Computed values

MoSiAs (P4/nmm, no. 129) by PET-OMAD-S (machine-learned potential) -> B$_0$ 161 GPa